LaPdIn2Si [Imm2, orthorhombic] by HSE06 -> mean density of states in a window of roughly ±0.2 eV centred on EF 0.197 states/eV per atom
Sr2PtCuAs2 [P-6m2] by HSE06 -> mean density of states in a window of roughly ±0.2 eV centred on EF 0.232 states/eV per atom, modulus of rigidity (Hill average) 37.92 GPa, E_VRH 96.23 GPa, elastic stiffness constant C11 152.3 GPa, elastic stiffness constant C12 72.23 GPa, elastic stiffness constant C13 28.65 GPa
TiP-type zirconium monophosphide by LDA -> mean density of states in a window of roughly ±0.2 eV centred on EF 0.272 states/eV per atom
NiTe2 [Pnnm] by PBEsol -> mean density of states in a window of roughly ±0.2 eV centred on EF 0.574 states/eV per atom
BaZn2As2 [P4/mmm] by rSCAN (remark: doubtful) -> mean density of states in a window of roughly ±0.2 eV centred on EF 0.251 states/eV per atom
WMoSiGe3 [Cm, monoclinic], [100] axis strained uniaxially by +1% by HSEsol -> mean density of states in a window of roughly ±0.2 eV centred on EF 0.082 states/eV per atom, ΔE vs. the undeformed cell 1.948 meV atom⁻¹, uniaxial stress (tension positive) 4.362 GPa
Ti3WPd2 [Cmmm], at 3 GPa by HSE12s+SOC -> mean density of states in a window of roughly ±0.2 eV centred on EF 0.725 states/eV per atom
Nb3Co2Cu [P-3m1], +1% uniaxial strain along [11-20] by r2SCAN+rVV10 -> mean density of states in a window of roughly ±0.2 eV centred on EF 0.814 states/eV per atom, ΔE vs. the undeformed cell 0.906 meV atom⁻¹, uniaxial stress (tension positive) 2.043 GPa